DFT results

crystal & symmetry & theory & result \\
\hline
ScMg2In & P4/mmm & r2SCAN & ε′(633 nm) -1.1; imaginary part of the dielectric function at 633 nm 18 \\
aurous cyanide & P6mm & r²SCAN+rVV10 & minimum C–N interatomic distance 1.16 Å; minimum Au–C interatomic distance 1.93 Å \\
RbTlHg₂Se₄ & I222 & r²SCAN+rVV10 & volume per atom 31.6 Å3/atom \\
BaSr2As4 & Fdd2 & r²SCAN+rVV10 & calculated E_g 0.82 eV \\
MnSnVSe₃ & Cmcm & r2SCAN & formation energy -0.67 eV/atom \\
L21 Cu₂MnAl & - & r2SCAN & minimum Cu–Al interatomic distance 2.56 Å; minimum Cu–Mn interatomic distance 2.56 Å \\
La2Cu5Si3 & Ibam & r2SCAN & minimum Cu–Si interatomic distance 2.38 Å; minimum La–Cu interatomic distance 3.13 Å \\
Cs₂KYAs₂ & Ibam & r²SCAN+rVV10 shifted to the HSE06 gap & static refractive index n(0) 2.41; ε_inf 5.81; index of refraction n for 589 nm light 2.85; birefringence in the long-wavelength limit 0.154; Δn(589 nm) 0.318; threshold energy for direct absorption of 1 per micrometer 1.94 eV \\
MgZrPtAg & F-43m & r2SCAN & wavelength of the dip in R(λ) 430 nm; dip reflectance 39 % \\
lanthanum nickel carbide & Amm2 & r2SCAN & K_0 141 GPa \\
CsAgPuS3 & Cmcm & r²SCAN+rVV10 & average electron effective mass 7.60 m_0 \\
Sc₂Pt₂Ga₃Al & Cm & r2SCAN & Im ε_inter at ħω = 0.5 eV 43; Im ε_inter at ħω = 0.75 eV 27; Im ε_inter at ħω = 1 eV 24; Im ε_inter at ħω = 1.25 eV 23; Im ε_inter at ħω = 1.5 eV 27; Im ε_inter at ħω = 2 eV 21 \\